orthorhombic NbPdP2 (space group #62) by r²SCAN => absorption of a small sphere in water (400 to 700 nm) 12 μm²/μm³, absorption of a small sphere in water (700 to 1350 nm) 4.3 μm²/μm³
tetragonal PuPd6Hg (space group #123) by r²SCAN => volume 17 Å³/atom